Calculated properties

compound; symmetry; system; functional; remark; result
Mo atom inserted into amorphous As2Se3; -; charge state q = 0, lowest-energy site per supercell, averaged over supercells; HSE06 on r2SCAN geometries; "not checked against measurements; a learned potential made the glass; the guest binds to a flaw of the glass in some cells; the glass settled further in some cells"; dissolution energy with respect to a free Mo atom -5.37 eV
cubic Ni3Si; Pm-3m; silicon-site lanthanum, Δμi ≤ 0 and vacancy E_f ≥ 0 as the only bounds on the rich limits, no limits from other compounds; optB86b-vdW on r2SCAN geometries; not checked against measurements; "solution energy of La under Ni-rich conditions, relative to bulk La 1.10 eV; solution energy of La under Si-rich conditions, relative to bulk La 2.91 eV"
cubic RuTi; Pm-3m; ruthenium-site beryllium, Δμi ≤ 0 and vacancy E_f ≥ 0 as the only bounds on the rich limits, no limits from other compounds; RPBE on r2SCAN geometries; not checked against measurements; "solution energy of Be under Ru-rich conditions, relative to bulk Be 1.40 eV; solution energy of Be under Ti-rich conditions, relative to bulk Be -0.08 eV"
Ta3N5 in non-crystalline form; -; one triplet O2 molecule, guest in the most stable position of one cell, its centre 1.89 Å from the nearest atom of the empty glass, nearest guest–host pair O–N at 2.27 Å; rev-vdW-DF2 on r2SCAN+rVV10 geometries; "not checked against measurements; a learned potential made the glass; bonds of the glass change; the search can miss sites where the gas takes an electron or reacts; for the intact gas, which may also react with the glass; the gas is partly an ion, which semilocal DFT favours; some of the gas's spin passes to the glass"; incorporation energy E_inc (free-gas reference, negative means bound) 0.52 eV
cubic Al3Sc; Pm-3m; aluminum-site potassium; RPBE on r2SCAN geometries; not checked against measurements; K impurity formation energy, referenced to bulk K and bulk Al 4.22 eV
hexagonal TaN; P-6m2; tantalum-site vanadium; DFT (r2SCAN); not checked against measurements; V impurity formation energy, referenced to bulk V and bulk Ta 0.23 eV
interstitial Ni in amorphous BN with sp²-hybridized bonding; -; q = +2 e, Fermi level in mid-gap, arithmetic mean over the global-minimum sites of the cells; HSE06 on r2SCAN geometries; "not checked against measurements; the glass is a bond-switching model; the glass settled further in some cells"; dissolution energy with respect to a free Ni atom -1.94 eV
cubic OsAl; Pm-3m; aluminum-site calcium; DFT (r2SCAN); not checked against measurements; Ca impurity formation energy, referenced to bulk Ca and bulk Al 3.96 eV
Ti2AlC; P63/mmc; Sc on Al's site; DFT (r2SCAN); not checked against measurements; Sc impurity formation energy, referenced to bulk Sc and bulk Al 1.14 eV
cubic Fe; Im-3m; interstitial chlorine, ferromagnetic, energetically preferred site, Cl with 6 Fe neighbors, Cl referenced to gas-phase Cl2; RPBE; "not checked against measurements; the small cell strains the interstitial, raising its energy"; "dissolution energy neglecting zero-point vibrations 4.77 eV; dissolution energy including zero-point vibrational energy 4.82 eV"
extra Sc atom in methyl-doped organosilicate glass (SiCOH) at one CH3 to three Si; -; q = +1 e, Fermi level in mid-gap, arithmetic mean over the global-minimum sites of the cells; DD-PBE0 on r2SCAN geometries; "not checked against measurements; the glass is a bond-switching model"; dissolution energy with respect to a free Sc atom -4.12 eV
cubic Mo3Al; Pm-3n; molybdenum-site tungsten, Δμi ≤ 0 and vacancy E_f ≥ 0 as the only bounds on the rich limits, no limits from other compounds; PBEsol on r2SCAN geometries; not checked against measurements; "solution energy of W under Mo-rich conditions, relative to bulk W 0.22 eV; solution energy of W under Al-rich conditions, relative to bulk W -0.10 eV"
RhSi; Pnma; In on Rh's site; DFT (r2SCAN); not checked against measurements; In impurity formation energy, referenced to bulk In and bulk Rh 2.99 eV
an extra Pt atom in amorphous Al2O3; -; charge 0, mean over cells' lowest sites; DFT (r2SCAN); "not checked against measurements; a learned potential made the glass"; "solution energy with bulk platinum as the reference state 2.52 eV; dissolution energy with respect to a free Pt atom -3.14 eV"
Na2Si2O5 in non-crystalline form; -; one He atom, guest in the most stable position of one cell, its centre 2.67 Å from the nearest atom of the empty glass, nearest guest–host pair He–Na at 2.67 Å; r2SCAN+rVV10; "not checked against measurements; a learned potential made the glass"; "incorporation energy E_inc (free-gas reference, negative means bound) -0.02 eV; ZPE term in the dissolution energy 0.02 eV"
RhAl; Pm-3m; Li on Rh's site; PBEsol on r2SCAN geometries; not checked against measurements; Li impurity formation energy, referenced to bulk Li and bulk Rh 1.63 eV